Computed values

Crystal & Space group & System & Functional & Remark & Result \\
\hline
amorphous In-Ga-Zn-O (In:Ga:Zn = 4:2:3) & - & In atom (neighbours O at 2.15, 2.17 and 2.18 Å; H at 1.96 Å; nearest metal In at 2.99 Å; 1.79 Å from the defect) with the most spin in its sphere at an O vacancy holding one H (charge 0; as H on metal; the missing O was bonded to 2 In and 1 Zn; nearest metals In at 1.8 Å, Zn at 2.0 Å, In at 2.2 Å, In at 3.5 Å and Ga at 3.5 Å) & LAK on r²SCAN geometries & a learned potential made the glass; it may ionize in a larger cell; this form is never the stable one in HSE06 & net s spin on the atom (in its PAW sphere) 0.082 electrons; net p spin on the atom (in its PAW sphere) 0.059 electrons; net d spin on the atom (in its PAW sphere) 0.008 electrons \\
Sn solute at the Σ5(210)[001] STGB in bcc Mo & - & solute concentration at the boundary of 1 atom/0.89 nm² & RPBE & only its sign in r2SCAN was checked against measurements & Rice-Wang change in the work of separation per solute atom (negative if embrittling) (solute at its most stable site on either fracture surface) -1.97 eV \\
Rh (metallic rhodium) & Fm-3m, #225 & substrate-free layer, 0.66 nm thick, parallel to the (111) plane, slab of 3 atomic layers, ordered H adlayer (8 atoms/nm²) on the top surface & DFT (r2SCAN) & this method missed its lab check on elements' work functions; magnetic here, unlike the bulk, perhaps spuriously & work function (mean of the top and bottom faces) 5.16 eV \\
excess oxygen atom in a-Ti42Si8N50 & - & in one cell, at the most stable site, with nearby atoms Si 1.66, Ti 1.91, Ti 2.32 Å away, without zero-point energy & RPBE on rescaled r²SCAN geometries & not checked against measurements; a learned potential made the glass & solution energy at the most stable site (per atom, from triplet O2 gas) -3.82 eV \\
ZnO in the wurtzite structure with 4.17% of its O atoms removed without charge compensation & - & no external stress, supercell composition Zn48O46 & DFT (r2SCAN) & the same calculation in r2SCAN+rVV10 missed its lab check & optical permittivity perpendicular to c 4.45; optical permittivity along c 4.53 \\
zinc-blende gallium monoarsenide & F-43m, #216 & Sn_{Ga} center & hybrid DFT (HSE06) & - & distance from the Sn atom to its nearest neighbour, As (charge +1) 2.58 Å; displacement of the Sn atom from the lattice site (charge +1) 0.03 Å \\
O vacancy near the interface of SiO2 on Si-strained Si0.75Ge0.25(110) & - & distance to interface 2 = 5.5 Å, in a-SiO2, Si coordination number 2 & hybrid DFT (HSE06) & one site in one model; one charge is only metastable; not converged with the cell's size; this method missed its lab check & transition level above valence band of Si0.75Ge0.25 (+2/+1) -0.54 eV; transition level below conduction band of Si0.75Ge0.25 (+2/+1) 1.43 eV; transition level above valence band of amorphous SiO2 (+2/+1) 3.32 eV; transition level below conduction band of amorphous SiO2 (+2/+1) 4.15 eV; transition level above valence band of Si0.75Ge0.25 (+2/0) -1.11 eV; transition level below conduction band of Si0.75Ge0.25 (+2/0) 2.01 eV \\
bismuth adatom on free-standing single-layer 1T-ZrSe2 & - & - & r²SCAN+rVV10+SOC & such values missed their lab check & transition level above valence band (+2/+1) -0.05 eV; transition level below conduction band (+2/+1) 0.74 eV; transition level relative to the vacuum level (+2/+1) -5.88 eV; transition level above valence band (+1/0) 0.41 eV; transition level below conduction band (+1/0) 0.28 eV; transition level relative to the vacuum level (+1/0) -5.42 eV \\